{"compound": "Pca2_1 Hf0.5Zr0.5O2 (010) slab in vacuum (6 cation layers)", "system": "polar c axis, layer-by-layer Hf/Zr ordering, 1 adsorbed HF per face per 27 Å² surface unit cell", "method": "r2SCAN+rVV10", "remark": "not checked against measurements", "layer-averaged bond length for cation layer 1 (layer 1 outermost, both faces averaged) [Å]": 2.087, "layer-averaged bond length for cation layer 2 (layer 1 outermost, both faces averaged) [Å]": 2.140, "layer-averaged bond length for cation layer 3 (layer 1 outermost, both faces averaged) [Å]": 2.143}
{"compound": "Pca21-phase Hf0.5Zr0.5O2 doped with 6.25% La and 6.25% Ga (cation-site basis) and containing 3.12% compensating O vacancies (O-site basis)", "system": "fully relaxed, single Hf14Zr14La2Ga2O62 SQS", "method": "LDA", "remark": "not checked against measurements", "a-axis lattice constant [Å]": 5.206, "lattice constant b [Å]": 4.998, "c lattice parameter [Å]": 5.063}
{"compound": "diamond (C)", "system": "single vacancy neighboring a H interstitial defect (V(C)–H(i)), ground-state configuration in each charge state", "method": "HSE06", "change in defect formation energy at -1.5% volumetric strain under hydrostatic deformation, charge state 0 [meV]": 103, "change in defect formation energy at +1.5% volumetric strain under hydrostatic deformation, charge state 0 [meV]": -111, "formation energy shift for q = 0 under -2% in-plane biaxial strain on (001), energetically preferred orientation [meV]": 103, "formation energy shift for q = 0 under +2% in-plane biaxial strain on (001), energetically preferred orientation [meV]": -386, "E_form(ε = -1%) − E_form(ε = 0), uniaxial σ ∥ [110], q = 0, lowest-energy orientation [meV]": 5, "E_form(ε = +1%) − E_form(ε = 0), uniaxial σ ∥ [110], q = 0, lowest-energy orientation [meV]": -100}
{"compound": "interstitial hydrogen in amorphous InGaZnO4 quenched at 3 K/ps", "system": "charge -1, H bonded to an O whose neighbours are Zn at 1.99 Å, Zn at 2.00 Å, In at 2.24 Å, next O at 1.74 Å from the H", "method": "r²SCAN", "remark": "a learned potential made the glass; this method's wavenumbers just missed their lab check", "harmonic wavenumber of the O–H stretching mode [1/cm]": 3292, "length of the O–H bond [Å]": 0.984, "QTAIM charge of H [e]": 0.61}
{"compound": "initially bare Cu(100), after adsorbing 11.8 Cl per nm²", "system": "reaction 1/2 Cl2(g) → Cl(surface), 1.01 nm² cell", "method": "rev-vdW-DF2//r2SCAN+rVV10", "remark": "r2SCAN+rVV10 missed its lab check; a rebuilt layer, which a real surface needn't reach", "mean energy of reaction for building up this coverage from zero [eV]": -1.59, "mean ΔE_rxn from 7.9 nm⁻² up to this coverage [eV]": -0.69}
{"compound": "cuprite (Cu2O)", "system": "Mg substituting for Cu (Mg(Cu))", "method": "HSE06", "remark": "this method missed its lab check on levels", "zero-phonon line for hole capture in charge state 0 [eV]": 1.59, "reorganization energy for hole capture by the q = 0 defect [eV]": 0.06, "E_em (radiative h⁺ capture, initial charge 0) [eV]": 1.53, "emission FWHM at room temperature for hole capture in charge state 0 [eV]": 0.13}
{"compound": "methylated amorphous SiO2 (a model of SiOCH), with 2.8 Si-CH3 and 1.4 OH per nm²", "system": "reaction imidazole → N2C3H3* + H* (by N-H scission, opening one of the surface's Si-O bonds), 1.45 nm² cell", "method": "HSE06-D3(BJ)//r2SCAN+rVV10", "remark": "not checked against measurements; one patch of a glass that a learned potential made; the slab may have a lower form", "energy change of reaction from isolated reactants to adsorbed products [eV]": 0.92}
{"compound": "TaNiP", "space_group": "Pnma", "system": "r2SCAN structure, axes b < a < c", "method": "HSE06 + Boltzmann transport with a constant relaxation time", "remark": "the same calculation in r2SCAN missed its lab check on Hall coefficients for a constant mean free path", "weak-field ordinary Hall coefficient at 295 K with the magnetic field along the a axis [×10⁻¹⁰ m³/C]": 9.11, "ordinary Hall coefficient R_0 at 295 K in a weak field parallel to b (negative for electron-like carriers) [×10⁻¹⁰ m³/C]": 37.3, "low-field ordinary Hall coefficient R_H at 295 K for B ∥ c [×10⁻¹⁰ m³/C]": -25.1, "low-field ordinary Hall constant at 295 K, averaged over field directions (positive if hole-like) [×10⁻¹⁰ m³/C]": 7.09}
{"compound": "bare (0001) surface of α-Al2O3", "system": "C atom (in C2H5; bonded to 3 H and C) of reacted ZnEt2 (split into C2H5Zn (on O) and C2H5 (on Al)), areal coverage of 0.73 per square nanometer", "method": "r2SCAN ΔSCF on r2SCAN+rVV10 geometries", "remark": "not checked against measurements; other products may be lower", "core-level C 1s binding-energy shift (relative to C bonded to 3 H and C in gaseous ZnEt2) [eV]": -1.42, "initial-state part of the C 1s shift (relative to C bonded to 3 H and C in gaseous ZnEt2) [eV]": -0.53, "final-state (screening) part of the C 1s shift (relative to C bonded to 3 H and C in gaseous ZnEt2) [eV]": -0.89}
{"compound": "gas-phase reaction Ru(iPr-amd)2(CO)2 → Ru(iPr-amd)2(CO) + CO", "system": "iPr-amd: N,N'-diisopropylacetamidinato", "method": "a collision-limit estimate on ωB97M(2)//PBE0-D3(BJ)", "remark": "not checked against measurements", "upper-bound log10 k(p→∞) at 200 °C, with k in s⁻¹": -2.8, "upper-bound log10 k(p→∞) at 300 °C, with k in s⁻¹": 1.0, "upper-bound log10 k(p→∞) at 400 °C, with k in s⁻¹": 3.6}
{"compound": "isolated system of one neutral lithium atom and one neutral chromium atom", "system": "lowest electronic state found, relative to the separated-atom limit", "method": "scalar-relativistic PBE0", "remark": "not checked against measurements", "interatomic potential at 1.3 Å [eV]": 5.998, "interatomic potential at 1.4 Å [eV]": 4.247, "interatomic potential at 1.5 Å [eV]": 2.996, "interatomic potential at 1.6 Å [eV]": 2.060, "interatomic potential at 1.8 Å [eV]": 0.777, "interatomic potential at 2 Å [eV]": 0.003}
{"compound": "W substituting for one Co atom at a depth of 3.8 Å in Si-terminated CoSi2(111)", "system": "structural relaxation displaces tungsten from the site", "method": "r2SCAN+rVV10 on rescaled rev-vdW-DF2 geometries", "remark": "the same calculation in rev-vdW-DF2 missed its lab check on pure metals; the thin clean slab is slightly more stable with its upper planes slid", "formation energy of substitutional W on the Co site, referenced to solid W and ferromagnetic solid Co [eV]": 2.46}
{"compound": "single Ir adatom on fcc Co(111)", "method": "transition-state theory on RPBE", "remark": "the same calculation in r2SCAN+rVV10 missed its lab check on barriers; only a scale, as the barrier is under 3 kT", "jump rate per path along the easiest diffusion direction at 400 °C [s⁻¹]": 1.3e+11}
{"compound": "polar Ab Bc configuration of parallel bilayer BN", "system": "sites labeled bottom to top, uppercase for anions and lowercase for cations", "method": "r2SCAN+rVV10", "d_int (distance between the layers' facing atomic planes) [Å]": 3.292, "electrostatic potential step Δφ across the slab (vacuum above minus below) [mV]": 115.1, "interlayer shear phonon frequency with the layers treated as rigid [1/cm]": 36.3, "out-of-plane rigid-layer mode frequency [1/cm]": 87.6}
{"compound": "alpha-Si3N4", "space_group": "P31c", "system": "Re on Si's site, on the 6c site with 4 N neighbours at a mean 1.74 Å", "method": "DD-RSH-CAM", "remark": "spin-orbit coupling matters here, and is left out; less sure for a partly filled d or f shell; a charge may not be stable; the carriers may be the host's own", "(+3/+2) level relative to the valence band maximum [eV]": 0.14, "(+3/+2) level's depth below the conduction band minimum [eV]": 7.11}
{"compound": "a-HfO2 with a surface OH coverage of 6.7 per nm²", "system": "tetrakis(tert-butoxo)hafnium adsorbed on a full inhibitor layer of ethanol (bound by EtOH + OH* → C2H5O* + H2O; 5.9 per nm²), lateral cell area: 1.19 nm²", "method": "transition-state theory on HSE06-D3(BJ)//r2SCAN+rVV10", "remark": "not checked against measurements; crowded by its periodic images; one patch of a glass that a learned potential made; with estimated vibrations", "activation energy for molecular desorption from the Arrhenius equation at 250 °C [eV]": 0.98, "log10 of the molecular desorption rate constant in s⁻¹ at 150 °C": 9.1, "log10 of the molecular desorption rate constant in s⁻¹ at 250 °C": 11.4, "log10 of the molecular desorption rate constant in s⁻¹ at 350 °C": 12.9}
{"compound": "dmbd adsorbed on Ru(10-11)", "system": "dmbd: 2,3-dimethylbutadiene", "method": "optB88-vdW//rev-vdW-DF2", "remark": "the same calculation in rev-vdW-DF2 missed its lab check", "ΔE_ads (negative for stable adsorption) [eV]": -2.61, "reaction energy of formation from gaseous CH4 and gaseous H2 [eV]": 3.14}
{"compound": "t-HfO2 (space group P42/nmc) with 6.25% Si on cation sites and 3.12% uncompensated V_O per O site", "system": "fully relaxed, single Hf30Si2O62 SQS", "method": "PBEsol", "remark": "not checked against measurements", "shortest axis of the pseudocubic unit cell [Å]": 5.013, "intermediate pseudocubic lattice parameter [Å]": 5.033, "longest cell edge in the pseudocubic setting [Å]": 5.170}
{"compound": "ZrNiH", "space_group": "Cmcm", "system": "r²SCAN geometry, a < c < b setting", "method": "r2SCAN + Boltzmann transport with a constant mean free path", "remark": "this method missed its lab check; the bands' parts of the mean Hall coefficient nearly cancel, so unequal scattering could change even its sign; so anisotropic that a polycrystal's value can lie far from the mean", "apparent carrier concentration from the magnitude of the mean Hall coefficient at 295 K [×10²² cm⁻³]": 9.88, "Hall mobility μ_H at 295 K per nanometer of mean free path [cm²/Vs]": 0.595}
{"compound": "MeNH2 adsorbed on bare Mo(110)", "system": "coverage 0.89 per nm², intact", "method": "RPBE", "shortest bond length between an N atom of the adsorbate and an Mo atom of the surface [Å]": 2.37}
{"compound": "O vacancy near the interface of m-HfO2(001) on a-SiO2", "system": "5.9 Å into the monoclinic HfO2 from interface 1, total charge 0, reaction: among the atoms of the O vacancy + H2, a step that breaks Hf-H, Hf-H and Hf-H and forms Hf-H and Hf-H", "method": "r²SCAN", "remark": "one path at one site in one model; a more direct path may be much lower; not checked against measurements", "transition-state energy relative to the isolated neutral site and gas-phase H2 [eV]": -0.74}
{"compound": "amorphous oxide with a metal composition of In:Ga:Zn = 1:3:2", "system": "O atom (of a hydroxyl; neighbours Zn at 1.96 Å (which has 4 O), In at 2.11 Å (6 O); H at 0.985 Å; 0.98 Å from the defect) at an O vacancy holding two H (charge +2; as one H on metal and a hydroxyl; the missing O was bonded to 2 Ga and 1 Zn; nearest metals Ga at 1.7 Å, Zn at 1.9 Å, Ga at 2.5 Å, Ga at 3.1 Å and In at 3.5 Å)", "method": "r²SCAN", "remark": "such values missed their lab check; a learned potential made the glass", "nuclear quadrupole coupling constant C_Q of ¹⁷O [MHz]": -5.94, "asymmetry parameter of the nuclear quadrupole interaction": 0.77}
{"compound": "otherwise H-covered Si(001)-2×1", "system": "band of the antisymmetric deformation of CH3 bonded to Ge (2 modes per cell) at the reacting site after the step SiH3CH3(g) → SiH3* + CH3* (at the two atoms of one dimer (bare Ge and bare Ge)), 2.4 nm² cell", "method": "rev-vdW-DF2", "remark": "not checked against measurements; the product may have lower forms", "integrated IR absorption intensity per cell, polarised along the surface normal [km/mol]": 0.3}
{"compound": "bixbyite In2O3", "space_group": "Ia-3", "system": "Cu substituting for In (Cu(In)), charge -1, spin 1/2, on the In site with 6 O at a mean 2.19 Å, about C2 symmetry, nucleus: In with 6 O at 2.11 to 2.22 Å, 3.4 Å from the atom with the most spin, mean of 2 alike", "method": "HSE06", "indium-115 quadrupole coupling constant eQV_zz/h [MHz]": 147, "nuclear quadrupole coupling asymmetry η": 0.44, "N↑ − N↓ in the atom's Voronoi cell [electrons]": 0.000}
{"compound": "unsupported 10-cation-layer slab model of the rutile (P42/mnm) TiO2 (001) surface", "system": "(2×2) surface cell of 84 Å², 4 H2O adsorbed per side", "method": "r2SCAN+rVV10", "remark": "the same calculation in HSE06 missed its lab check; sensitive to the arrangement of H; the k-mesh can miss a band edge", "mean bulk-based ionization potential (IP) of the top and bottom surfaces [eV]": 6.59}
{"compound": "wurtzite AlN with 8.33% In on the cation sublattice", "system": "film orientation (0001), biaxial strain +1%, one Al44In4N48 SQS, switching path: uniform, via layered hexagonal", "method": "r²SCAN", "remark": "not checked against measurements", "polarisation switching barrier [meV per formula unit]": 402.6, "energy of the switched state relative to the initial state, with the dopant sites unchanged [meV per formula unit]": 0.1, "ferroelectric polarization P_s along c, half of the total reversal 2P_s [μC/cm²]": 127.7}
{"compound": "the reaction Ir(CH2CHCH2)3* → Ir(CH2CHCH2)2* + CH2CHCH2* on Al/Ir-terminated IrAl(110)", "method": "harmonic transition-state theory on RPBE//rev-vdW-DF2", "remark": "only an estimate, as no saddle converged; the reactant is unbound in this method, so this means little", "log10 of the forward rate coefficient in s⁻¹ at 200 °C": 5.3, "log10 of the forward rate coefficient in s⁻¹ at 300 °C": 6.9, "log10 of the forward rate coefficient in s⁻¹ at 400 °C": 8.0}
{"compound": "amorphous oxide with a metal composition of In:Ga:Zn = 5:1:6", "system": "O atom (bonded to 1 In and 3 Zn; 3.04 Å from the defect) at an O vacancy holding one H (charge +1; as H on metal; the missing O was bonded to 1 In, 1 Ga and 2 Zn; nearest metals Ga at 1.8 Å, Zn at 2.0 Å, In at 2.1 Å, Zn at 2.7 Å and Zn at 3.0 Å)", "method": "r²SCAN", "remark": "not checked against measurements; a learned potential made the glass; without the cell's charged background, about 0.2 eV higher per unit of positive charge; with the core hole its sign may differ", "initial-state O 1s core-level shift (CLS) from the mean O binding energy in the defect-free film [eV]": -0.10, "ΔE_B(O 1s, initial state) with respect to the same site in the defect-free cell [eV]": -0.07}
{"compound": "bare W(110)", "system": "reaction MoO2Cl2 → MoO2Cl* + Cl* at a full inhibitor layer of butylphosphonic acid (bound by BuPO3H2 → PC4H10O3* + ½ H2; 5.4 per nm²), less one molecule per cell,, 1.48 nm² cell, gas at 10 Pa", "method": "transition-state theory on r2SCAN+rVV10", "remark": "not checked against measurements; from a constrained structure, not a true saddle; the adsorbed precursor is ionized, so this holds only at about one per cell; the inhibitors move aside, over an unknown barrier; the reference layer relaxed to a lower form; the top may be a constrained point on the way into the layer; with estimated vibrations", "log10 of the attempt frequency for reaction from the adsorbed state in s⁻¹ at 400 °C": 12.2, "log10 of the rate constant from the adsorbed state in s⁻¹ at 400 °C": 5.9}
{"compound": "RhO(hfac) adsorbed on Rh(211)", "system": "hfac: hexafluoroacetylacetonate", "method": "optB88-vdW//rev-vdW-DF2", "remark": "the same calculation in rev-vdW-DF2 missed its lab check", "formation energy w.r.t. Rh(s) + H2O(g) + CH4(g) + HF(g) + H2(g) [eV]": 8.07}
{"compound": "SiH2F2* → SiHF2* + H* step on the Ni-terminated δ-Ni2Si(100) slab (axes b < a < c)", "method": "rev-vdW-DF2", "remark": "it probably has a faster way to split", "length of the breaking Si-H bond in the transition state [Å]": 2.09, "absolute value of the transition-state imaginary frequency, frozen slab [1/cm]": 316, "Bader charge on the adsorbate in the transition state (net) [e]": -0.05, "ΔE_ZPE‡ for the forward reaction [eV]": -0.05}
{"compound": "gaseous NbO(NH2)2", "system": "name: diamidooxoniobium", "method": "ωB97M-V//ωB97X-D3(BJ)", "remark": "not checked against measurements", "vertical ionization potential [eV]": 7.32, "IP_ad [eV]": 7.04, "VEA [eV]": 0.52, "EA (adiabatic) [eV]": 0.63, "anion vertical detachment energy [eV]": 0.65}